Relaxed structures from a DFT study of interstitial O near the interface of orthorhombic Hf0.5Zr0.5O2(100) on amorphous SiO2

They can include metastable forms and reference structures, such as a clean host or a free molecule. Learned potentials proposed many of the starting structures, and made any amorphous part.

A periodic cell (Hf25O175Si37Zr25, charge +2, net moment 2 μB), relaxed in r2SCAN:
262
Lattice="11.3069 0 0 0.0483 11.343 0 0 0 25.8547" pbc="T T T"
O 11.166 10.269 0.036
O 2.821 5.995 0.06
O 6.725 1.088 0.154
O 4.71 7.779 0.243
O 9.296 1.894 0.282
O 0.325 6.765 0.285
O 7.156 8.818 0.278
O 2.432 10.854 0.338
O 4.859 4.174 0.407
Zr 9.088 4.131 0.936
Hf 1.049 4.95 0.93
Zr 2.422 1.849 0.966
Zr 11.31 8.593 1.177
Hf 5.897 2.815 1.343
Zr 4.607 5.921 1.251
Hf 3.64 9.53 1.349
Zr 6.854 10.733 1.267
Hf 10.469 0.618 1.424
Hf 8.217 7.421 1.389
O 1.944 8.438 1.747
O 8.803 10.736 1.718
O 4.259 1.599 1.795
O 10.897 3.701 1.829
O 6.544 6.25 1.835
O 7.679 3.348 2.419
O 2.014 3.435 2.442
O 0.948 1.098 2.465
O 9.916 7.946 2.548
O 5.367 10.136 2.475
O 3.195 5.617 2.612
O 8.862 5.643 2.581
O 6.504 1.06 2.735
O 11.053 10.243 2.675
O 4.172 7.97 2.759
O 0.692 6.173 2.912
O 5.286 4.032 3.017
O 7.5 8.676 2.994
O 3.038 10.739 3.016
O 9.79 1.625 3.102
Zr 0.257 2.877 3.621
Zr 7.043 5.141 3.643
Zr 2.405 7.335 3.621
Zr 4.67 0.584 3.679
Zr 9.276 9.716 3.717
Hf 7.966 1.847 4.011
Hf 3.428 4.112 3.999
Hf 10.29 6.332 4.006
Hf 5.688 8.603 4.027
Hf 1.247 10.921 3.991
O 3.488 2.02 4.45
O 10.325 4.269 4.5
O 5.841 6.551 4.499
O 1.261 8.823 4.462
O 8.09 11.126 4.52
O 0.507 1.312 5.032
O 7.297 3.59 5.059
O 2.765 5.845 5.101
O 9.576 8.121 5.06
O 5.068 10.37 5.057
O 1.679 3.589 5.229
O 8.473 5.861 5.238
O 6.161 1.332 5.309
O 3.976 8.102 5.333
O 10.736 10.409 5.256
O 4.677 4.279 5.715
O 0.201 6.556 5.697
O 6.976 8.845 5.719
O 2.485 11.107 5.708
O 9.165 2.045 5.752
Zr 2.313 1.836 6.287
Zr 9.108 4.113 6.298
Zr 4.581 6.363 6.313
Zr 0.083 8.655 6.268
Zr 6.855 10.929 6.303
Hf 10.364 0.658 6.602
Hf 8.13 7.45 6.617
Hf 3.659 9.708 6.636
Hf 5.861 2.92 6.659
Hf 1.367 5.17 6.652
O 10.956 4.01 7.147
O 6.433 6.272 7.15
O 1.934 8.58 7.126
O 4.146 1.774 7.182
O 8.684 10.856 7.166
O 0.824 1.161 7.589
O 7.63 3.464 7.727
O 3.139 5.691 7.703
O 9.9 7.983 7.652
O 5.414 10.263 7.683
O 11.034 10.245 7.811
O 2 3.421 7.935
O 8.789 5.72 7.873
O 4.283 8.011 7.939
O 6.534 1.192 7.96
O 0.749 6.298 8.347
O 9.766 1.775 8.407
O 5.247 4.005 8.416
O 7.516 8.585 8.387
O 3.063 10.86 8.381
Zr 0.174 2.93 8.935
Zr 6.968 5.238 8.927
Zr 2.491 7.481 8.909
Zr 9.218 9.768 8.888
Zr 4.755 0.671 8.961
Hf 1.201 10.887 9.12
Hf 10.218 6.471 9.201
Hf 7.939 1.938 9.345
Hf 3.43 4.074 9.341
Hf 5.695 8.74 9.345
O 1.189 8.819 9.636
O 10.321 4.404 9.812
O 5.761 6.642 9.783
O 3.538 2.01 9.982
O 8.222 11.27 9.954
O 0.631 1.288 10.096
O 2.748 5.859 10.276
O 9.585 8.19 10.265
O 5.16 10.508 10.279
O 7.322 3.723 10.425
O 10.697 10.443 10.357
O 8.403 6.005 10.458
O 6.189 1.505 10.635
O 1.615 3.6 10.63
O 3.91 8.252 10.614
O 0.04 6.59 11.03
O 9.195 2.211 11.107
O 4.687 4.324 11.051
O 6.969 8.92 11.097
O 2.165 10.924 11.067
Zr 4.481 6.418 11.43
Zr 0.13 8.731 11.448
Zr 2.172 1.628 11.488
Zr 9.088 4.274 11.483
Hf 10.013 0.442 11.702
Zr 6.744 10.993 11.699
Hf 1.257 5.31 11.868
Hf 8.25 7.559 11.893
Hf 5.956 3.061 12.113
O 1.825 8.38 12.3
Hf 3.249 9.774 12.354
O 10.906 4.002 12.516
O 6.258 6.331 12.453
O 0.294 1.499 12.611
O 8.473 11.137 12.604
O 3.447 0.789 12.926
O 3.043 5.932 12.887
O 9.907 8.207 12.89
O 8.814 5.757 13.013
O 10.983 10.356 12.966
O 6.055 1.264 13.126
O 4.386 7.962 13.142
O 5.218 10.343 13.136
O 1.936 3.276 13.259
O 7.613 3.667 13.255
Si 0.314 2.883 13.427
O 4.535 3.378 13.549
Si 4.803 0.467 13.81
O 0.808 5.835 13.8
O 7.466 8.117 13.751
Si 6.42 6.97 13.947
Si 10.353 9.298 14.043
Si 8.086 4.926 14.228
O 4.944 7.772 14.336
O 2.695 9.903 14.264
Si 3.189 3.491 14.398
Si 2.267 6.12 14.38
O 0.317 8.714 14.829
O 11.098 2.662 14.881
O 6.791 5.723 14.883
O 2.927 4.875 15.18
O 2.513 7.436 15.247
Si 1.868 8.931 15.242
O 9.229 9.624 15.151
O 4.764 0.652 15.424
O 2.873 2.321 15.466
O 9.08 4.801 15.476
O 0.363 0.241 16.012
Si 11.091 1.731 16.207
Si 4.105 1.812 16.389
O 9.549 7.315 16.392
O 5.067 3.129 16.531
O 9.531 1.578 16.584
Si 9.226 8.904 16.625
Si 9.554 5.736 16.746
O 1.776 9.507 16.764
O 10.964 5.077 17.189
Si 0.536 10.453 17.198
O 0.592 2.593 17.306
O 7.514 3.058 17.315
O 7.787 9.09 17.392
O 10.448 9.627 17.429
Si 6.052 3.562 17.748
O 3.664 1.398 17.893
Si 8.733 2.169 17.856
O 8.64 5.538 18.042
Si 11.174 3.772 18.146
O 6.105 5.141 18.131
O 0.844 11.27 18.557
O 8.138 0.93 18.686
O 9.783 3.101 18.685
Si 7.089 8.882 18.873
O 5.574 2.733 19.05
Si 7.364 5.783 18.971
O 5.475 9.028 19.157
O 7.344 7.351 19.282
Si 4.258 1.847 19.36
O 0.806 4.206 19.357
O 1.326 6.856 19.679
O 7.794 9.937 19.87
Si 8.455 0.035 19.987
Si 0.314 10.894 20.038
O 4.702 0.523 20.144
O 0.567 9.321 20.199
O 10.067 11.183 20.17
O 3.321 2.67 20.415
O 7.499 5.027 20.389
Si 1.176 5.386 20.358
O 3.11 8.704 20.427
Si 1.593 8.169 20.602
Si 4.719 8.784 20.591
O 2.593 5.082 21.05
O 1.003 0.439 21.148
O 5.086 4.416 21.206
O 7.947 0.855 21.259
O 5.232 7.435 21.334
Si 3.595 3.905 21.463
O 0.052 5.494 21.533
Si 4.699 0.145 21.722
Si 6.609 4.618 21.672
O 5.104 9.923 21.685
O 1.184 7.78 22.142
O 7.21 3.247 22.253
O 3.274 0.366 22.397
Si 7.227 1.652 22.423
Si 1.707 0.635 22.567
O 5.736 1.05 22.569
O 6.562 5.783 22.816
Si 0.402 6.479 22.766
Si 5.479 6.987 22.864
O 3.459 3.618 23.064
O 1.43 2.116 23.169
O 4.076 6.527 23.546
O 1.542 5.823 23.721
O 10.4 6.744 23.665
O 1.219 10.904 23.674
O 8.091 1.402 23.779
O 6.035 8.205 23.802
Si 2.545 2.824 24.143
Si 2.738 6.641 24.433
O 2.326 8.218 24.79
O 3.33 1.713 25.004
Si 7.923 1.919 25.27
Si 10.17 6.447 25.256
Si 5.753 8.718 25.29
Si 1.119 11.092 25.256
O 1.887 3.563 25.504
O 10.657 4.785 25.513
O 7.421 3.421 25.632
O 5.157 10.176 25.711
O 0.599 1.221 25.794
O 8.623 5.913 25.815
O 9.675 8.001 25.849

A periodic cell (Hf25O175Si37Zr25, charge -1, net moment 1 μB), relaxed in r2SCAN:
262
Lattice="11.3069 0 0 0.0483 11.343 0 0 0 25.8547" pbc="T T T"
O 9.689 7.986 0.019
O 11.189 10.256 0.033
O 6.723 1.067 0.152
O 2.885 6.002 0.161
O 4.964 7.633 0.229
O 9.302 1.88 0.283
O 0.355 6.781 0.314
O 7.273 8.838 0.254
O 4.878 4.118 0.395
O 2.442 10.909 0.38
Zr 2.41 1.835 0.969
Zr 9.112 4.122 0.954
Hf 1.101 4.973 0.959
Hf 3.566 9.299 1.069
Zr 11.295 8.6 1.208
Zr 4.645 5.833 1.315
Zr 6.83 10.694 1.275
Hf 10.458 0.606 1.44
Hf 5.903 2.779 1.36
Hf 8.228 7.396 1.411
O 8.794 10.737 1.732
O 4.246 1.597 1.778
O 10.916 3.679 1.819
O 6.598 6.191 1.863
O 1.872 8.435 1.866
O 7.68 3.321 2.429
O 2.018 3.409 2.435
O 5.313 10.081 2.4
O 0.932 1.085 2.46
O 8.893 5.607 2.584
O 4.168 7.899 2.648
O 9.906 7.925 2.569
O 6.477 1.019 2.729
O 3.183 5.58 2.661
O 11.031 10.235 2.682
O 0.686 6.121 2.926
O 5.277 4.041 2.995
O 7.478 8.674 2.963
O 3.008 10.716 3.022
O 9.776 1.616 3.101
Zr 4.595 0.514 3.63
Zr 0.249 2.852 3.628
Zr 2.424 7.333 3.63
Zr 7.06 5.117 3.664
Zr 9.266 9.698 3.735
Hf 7.934 1.816 4.02
Hf 3.417 4.079 4.029
Hf 10.301 6.301 4.027
Hf 5.646 8.591 3.969
Hf 1.255 10.882 3.988
O 3.475 1.988 4.441
O 10.311 4.236 4.505
O 5.82 6.53 4.476
O 1.219 8.789 4.478
O 8.072 11.101 4.512
O 0.494 1.282 5.032
O 5.061 10.339 5.035
O 7.278 3.56 5.067
O 2.741 5.815 5.128
O 9.553 8.094 5.061
O 1.666 3.555 5.224
O 8.46 5.828 5.234
O 3.919 8.085 5.228
O 6.152 1.308 5.299
O 10.706 10.383 5.263
O 9.143 2.011 5.744
O 4.668 4.248 5.714
O 0.178 6.522 5.71
O 6.941 8.803 5.678
O 2.476 11.08 5.701
Zr 2.293 1.8 6.299
Zr 9.093 4.077 6.317
Zr 4.558 6.357 6.289
Zr 0.057 8.636 6.279
Zr 6.843 10.91 6.295
Hf 10.347 0.633 6.627
Hf 8.098 7.431 6.618
Hf 3.656 9.681 6.62
Hf 5.843 2.882 6.673
Hf 1.35 5.13 6.67
O 10.934 3.967 7.139
O 6.407 6.222 7.149
O 1.931 8.551 7.097
O 4.134 1.738 7.172
O 8.672 10.804 7.15
O 0.821 1.12 7.601
O 9.879 7.951 7.636
O 7.606 3.446 7.749
O 3.13 5.655 7.709
O 5.407 10.238 7.682
O 4.327 7.946 7.803
O 11.023 10.22 7.82
O 6.541 1.156 7.903
O 1.96 3.391 7.928
O 8.76 5.693 7.867
O 0.721 6.252 8.33
O 7.494 8.552 8.344
O 3.049 10.788 8.346
O 9.739 1.757 8.373
O 5.22 3.97 8.444
Zr 6.943 5.218 8.941
Zr 2.49 7.451 8.851
Zr 9.208 9.731 8.904
Zr 4.761 0.642 8.968
Zr 0.142 2.883 8.96
Hf 10.203 6.441 9.199
Hf 1.215 10.828 9.157
Hf 5.672 8.717 9.33
Hf 7.892 1.942 9.365
Hf 3.381 4.024 9.375
O 1.132 8.762 9.609
O 10.268 4.374 9.771
O 3.447 1.94 9.898
O 5.8 6.644 9.875
O 8.3 11.292 9.95
O 0.553 1.215 10.111
O 9.579 8.155 10.233
O 2.699 5.846 10.303
O 3.783 8.227 10.296
O 5.097 10.441 10.295
O 10.696 10.379 10.373
O 6.163 1.401 10.474
O 7.256 3.73 10.488
O 8.36 6.007 10.457
O 1.56 3.563 10.642
O 9.215 2.233 11.048
O 11.293 6.535 11.013
O 7.027 8.991 11.012
O 4.521 4.199 11.085
O 2.258 10.886 11.065
Zr 4.394 6.458 11.43
Zr 0.11 8.654 11.434
Zr 2.161 1.564 11.484
Zr 9.068 4.284 11.471
Hf 9.993 0.445 11.648
Zr 6.707 11.066 11.657
Hf 1.277 5.343 11.947
Hf 8.173 7.561 11.918
O 1.816 8.233 12.216
Hf 3.417 9.487 12.272
Hf 5.897 3.439 12.358
O 10.887 4.063 12.543
O 0.266 1.54 12.613
O 5.967 5.64 12.643
O 8.435 11.204 12.59
O 4.624 7.961 12.652
O 9.778 8.29 12.879
O 10.953 10.396 12.947
O 3.405 1.127 12.999
O 8.862 5.809 12.962
O 3.003 5.914 13.015
O 6.021 1.491 13.05
O 5.17 10.56 13.084
O 1.881 3.39 13.325
O 7.849 3.648 13.327
Si 0.29 2.921 13.422
O 7.075 7.811 13.573
Si 4.777 0.677 13.741
O 0.552 5.912 13.731
O 4.497 3.526 13.787
Si 6.111 6.606 14.012
Si 10.282 9.368 14.009
O 2.702 9.831 14.132
Si 8.294 4.959 14.242
Si 3.069 3.57 14.503
Si 3.224 6.314 14.618
O 0.242 8.802 14.809
O 11.066 2.736 14.885
O 4.769 6.687 14.895
O 7.023 5.626 14.966
O 9.13 9.625 15.122
Si 1.821 8.971 15.155
O 2.841 4.919 15.346
O 2.354 7.461 15.282
O 4.766 0.786 15.38
O 9.368 4.897 15.448
O 2.781 2.374 15.559
O 0.358 0.362 15.975
Si 11.074 1.837 16.213
Si 4.074 1.869 16.391
O 9.615 7.401 16.483
O 9.522 1.646 16.615
O 5.012 3.195 16.592
Si 9.219 8.973 16.62
O 1.76 9.617 16.668
Si 9.63 5.813 16.774
Si 0.537 10.557 17.132
O 0.55 2.691 17.34
O 7.491 3.094 17.331
O 10.993 5.202 17.401
O 7.79 9.136 17.416
O 10.425 9.772 17.376
Si 6.029 3.595 17.776
O 3.679 1.392 17.899
Si 8.715 2.22 17.882
O 8.577 5.555 17.958
Si 11.155 3.829 18.249
O 6.066 5.162 18.204
O 0.803 0.032 18.5
O 8.139 0.965 18.709
O 9.744 3.152 18.738
Si 7.101 8.896 18.888
Si 7.37 5.803 18.966
O 5.594 2.719 19.068
O 5.488 9.012 19.186
O 7.387 7.37 19.301
Si 4.276 1.833 19.36
O 0.761 4.167 19.517
O 1.312 6.826 19.716
O 7.799 9.959 19.886
Si 8.483 0.047 19.987
O 0.626 9.34 19.983
Si 0.35 10.918 19.967
O 4.714 0.5 20.137
O 10.098 11.177 20.137
O 3.341 2.653 20.424
O 7.539 5.045 20.387
Si 1.22 5.379 20.45
O 3.118 8.673 20.43
Si 1.574 8.193 20.554
Si 4.725 8.757 20.617
O 2.696 5.102 21.012
O 1.036 0.385 21.139
O 5.141 4.351 21.212
O 8.017 0.845 21.286
O 5.241 7.412 21.358
Si 3.636 3.89 21.467
Si 4.715 0.136 21.719
Si 6.655 4.609 21.669
O 0.212 5.505 21.714
O 5.106 9.91 21.697
O 1.047 7.957 22.076
O 7.284 3.241 22.235
O 3.294 0.374 22.392
Si 7.266 1.648 22.429
O 5.766 1.057 22.533
Si 1.724 0.629 22.567
O 6.576 5.756 22.818
Si 0.468 6.64 22.847
Si 5.515 6.986 22.902
O 1.44 2.122 23.133
O 3.449 3.635 23.061
O 4.141 6.631 23.663
O 10.416 6.79 23.696
O 1.235 10.914 23.681
O 8.099 1.389 23.794
O 6.203 8.196 23.755
O 1.65 6.237 23.851
Si 2.538 2.832 24.144
Si 2.872 6.938 24.668
O 3.314 1.705 24.981
O 2.713 8.473 25.142
Si 7.924 1.904 25.291
Si 10.199 6.447 25.284
Si 5.893 8.664 25.257
Si 1.138 11.093 25.27
O 1.882 3.579 25.482
O 10.692 4.8 25.526
O 7.436 3.409 25.638
O 5.217 10.092 25.624
O 0.587 1.219 25.782
O 8.645 5.899 25.817

A periodic cell (Hf25O175Si37Zr25, net moment 2 μB), relaxed in r2SCAN:
262
Lattice="11.3069 0 0 0.0483 11.343 0 0 0 25.8547" pbc="T T T"
O 9.689 7.979 0.016
O 11.196 10.253 0.029
O 6.73 1.059 0.149
O 2.882 5.997 0.163
O 4.956 7.634 0.234
O 9.307 1.872 0.294
O 0.348 6.766 0.32
O 7.269 8.825 0.263
O 4.875 4.1 0.403
O 2.45 10.906 0.385
Hf 1.1 4.958 0.942
Zr 2.424 1.827 0.957
Zr 9.117 4.111 0.95
Hf 3.566 9.29 1.071
Zr 11.301 8.593 1.194
Zr 4.648 5.825 1.299
Zr 6.837 10.688 1.268
Hf 10.47 0.593 1.434
Hf 5.913 2.765 1.358
Hf 8.234 7.386 1.409
O 8.802 10.718 1.736
O 4.257 1.58 1.781
O 10.921 3.672 1.824
O 6.599 6.178 1.864
O 1.872 8.424 1.877
O 7.691 3.309 2.434
O 2.029 3.398 2.437
O 5.333 10.069 2.412
O 0.942 1.075 2.462
O 8.899 5.596 2.588
O 9.919 7.913 2.566
O 6.493 1.008 2.726
O 3.208 5.569 2.664
O 4.172 7.897 2.663
O 11.045 10.221 2.682
O 0.702 6.107 2.937
O 5.29 4.013 3.007
O 7.491 8.644 2.985
O 3.021 10.701 3.029
O 9.789 1.6 3.107
Zr 4.612 0.499 3.623
Zr 0.261 2.839 3.618
Zr 2.428 7.313 3.622
Zr 7.064 5.102 3.656
Zr 9.275 9.684 3.726
Hf 7.948 1.803 4.013
Hf 3.427 4.06 4.019
Hf 10.308 6.288 4.019
Hf 5.655 8.573 3.973
Hf 1.266 10.869 3.981
O 3.481 1.966 4.449
O 10.32 4.222 4.513
O 5.826 6.51 4.486
O 1.239 8.777 4.49
O 8.08 11.085 4.517
O 0.508 1.267 5.035
O 5.068 10.322 5.044
O 7.291 3.543 5.072
O 2.751 5.795 5.126
O 9.567 8.078 5.063
O 1.674 3.539 5.227
O 8.463 5.819 5.237
O 6.152 1.292 5.289
O 3.939 8.063 5.261
O 10.716 10.368 5.26
O 4.677 4.23 5.72
O 0.184 6.504 5.717
O 6.951 8.788 5.701
O 2.479 11.057 5.718
O 9.153 1.995 5.752
Zr 2.308 1.782 6.29
Zr 9.104 4.064 6.303
Zr 4.566 6.328 6.287
Zr 0.078 8.617 6.264
Zr 6.848 10.895 6.284
Hf 10.366 0.619 6.609
Hf 8.114 7.414 6.612
Hf 3.661 9.66 6.624
Hf 5.857 2.857 6.659
Hf 1.362 5.112 6.657
O 1.943 8.517 7.113
O 8.689 10.784 7.147
O 4.144 1.719 7.187
O 10.941 3.954 7.155
O 6.412 6.223 7.165
O 0.831 1.107 7.605
O 9.89 7.939 7.64
O 3.138 5.634 7.703
O 5.42 10.209 7.691
O 7.614 3.426 7.755
O 11.056 10.2 7.812
O 6.557 1.129 7.883
O 1.968 3.37 7.927
O 8.776 5.671 7.855
O 4.319 7.932 7.865
O 0.739 6.243 8.335
O 9.749 1.725 8.391
O 5.229 3.95 8.441
O 7.514 8.535 8.395
O 3.065 10.758 8.367
Zr 6.94 5.195 8.929
Zr 2.498 7.424 8.868
Zr 9.24 9.74 8.87
Zr 4.775 0.608 8.962
Zr 0.148 2.854 8.951
Hf 10.221 6.419 9.168
Hf 1.228 10.82 9.151
Hf 3.395 3.981 9.349
Hf 5.678 8.675 9.332
Hf 7.887 1.924 9.354
O 1.177 8.752 9.633
O 10.295 4.363 9.803
O 3.461 1.913 9.915
O 5.791 6.602 9.895
O 8.319 11.257 9.964
O 0.578 1.191 10.117
O 9.61 8.157 10.23
O 2.672 5.795 10.269
O 5.1 10.392 10.32
O 6.176 1.34 10.423
O 8.387 5.986 10.406
O 3.822 8.176 10.434
O 10.722 10.361 10.36
O 7.243 3.716 10.501
O 1.562 3.52 10.635
O 11.296 6.559 11.021
O 9.18 2.21 11.069
O 4.526 4.214 11.083
O 7.007 8.941 11.085
O 2.28 10.85 11.106
Zr 4.352 6.373 11.444
Zr 2.165 1.554 11.506
Zr 9.041 4.254 11.471
Zr 0.177 8.676 11.458
Hf 9.987 0.419 11.634
Zr 6.723 11.078 11.654
Hf 8.311 7.563 11.765
Hf 1.198 5.261 11.868
O 1.881 8.269 12.261
Hf 3.462 9.515 12.262
Hf 5.853 3.511 12.451
O 10.839 3.994 12.519
O 0.246 1.492 12.614
O 8.443 11.176 12.599
O 5.88 5.695 12.705
O 2.943 5.832 12.91
O 8.839 5.87 12.895
O 4.725 7.849 12.879
O 9.829 8.266 12.884
O 10.967 10.379 12.929
O 3.437 1.115 12.991
O 6.026 1.517 13.018
O 5.213 10.557 13.101
O 1.847 3.316 13.312
Si 0.246 2.872 13.42
O 7.714 3.803 13.409
O 7.09 8.003 13.469
Si 4.807 0.687 13.746
O 0.684 5.952 13.737
O 4.449 3.55 13.836
Si 5.847 6.942 13.875
Si 10.311 9.361 14.014
O 2.754 9.895 14.109
Si 8.179 5.173 14.22
Si 2.145 6.169 14.357
Si 3.006 3.567 14.524
O 7.032 6.132 14.84
O 0.296 8.822 14.795
O 11.021 2.728 14.887
Si 1.88 9.018 15.129
O 9.159 9.611 15.124
O 4.897 6.977 15.21
O 2.448 7.505 15.169
O 2.603 4.919 15.286
O 4.805 0.824 15.376
O 9.202 4.987 15.448
O 2.783 2.368 15.583
O 0.369 0.36 15.968
Si 11.052 1.82 16.217
Si 4.096 1.89 16.4
O 9.645 7.422 16.506
O 9.505 1.615 16.624
O 5 3.241 16.598
Si 9.246 8.992 16.643
O 1.818 9.635 16.644
Si 9.592 5.837 16.786
Si 0.586 10.561 17.128
O 0.536 2.673 17.336
O 7.484 3.124 17.302
O 10.969 5.164 17.307
O 7.821 9.163 17.437
O 10.474 9.777 17.37
Si 6.031 3.629 17.781
O 3.718 1.391 17.9
Si 8.688 2.229 17.871
O 8.601 5.588 18.016
Si 11.135 3.828 18.22
O 6.083 5.195 18.204
O 0.874 0.015 18.499
O 8.078 0.999 18.709
O 9.726 3.159 18.717
Si 7.107 8.923 18.904
Si 7.369 5.833 18.999
O 5.605 2.75 19.071
O 5.49 9.034 19.19
O 7.39 7.4 19.327
Si 4.3 1.844 19.364
O 0.735 4.2 19.479
O 1.294 6.843 19.708
O 7.801 9.99 19.901
Si 8.479 0.083 19.974
O 0.591 9.348 20.009
Si 0.354 10.932 19.953
O 10.104 11.238 20.042
O 4.755 0.52 20.144
O 3.343 2.656 20.413
O 7.529 5.063 20.411
Si 1.205 5.392 20.433
O 3.104 8.69 20.414
Si 1.562 8.205 20.555
Si 4.712 8.766 20.61
O 2.68 5.101 20.991
O 1.018 0.392 21.143
O 5.13 4.364 21.213
O 8.057 0.875 21.291
O 5.221 7.418 21.355
Si 3.625 3.898 21.455
Si 4.726 0.142 21.722
Si 6.64 4.616 21.685
O 0.205 5.505 21.704
O 5.085 9.912 21.702
O 1.058 7.951 22.082
O 7.266 3.248 22.253
O 3.298 0.406 22.374
Si 7.279 1.654 22.433
O 5.791 1.036 22.548
Si 1.725 0.633 22.56
O 6.555 5.763 22.833
Si 0.464 6.634 22.842
Si 5.499 6.996 22.898
O 1.431 2.119 23.139
O 3.437 3.642 23.051
O 4.125 6.646 23.665
O 10.411 6.782 23.694
O 1.257 10.909 23.678
O 8.12 1.396 23.796
O 6.191 8.203 23.755
O 1.636 6.227 23.86
Si 2.537 2.83 24.133
Si 2.856 6.937 24.668
O 3.32 1.707 24.974
O 2.692 8.468 25.16
Si 7.934 1.898 25.291
Si 10.197 6.437 25.278
Si 5.89 8.661 25.258
Si 1.15 11.087 25.264
O 1.885 3.572 25.48
O 10.691 4.786 25.52
O 7.441 3.4 25.647
O 5.218 10.089 25.636
O 0.596 1.212 25.784
O 8.647 5.89 25.822
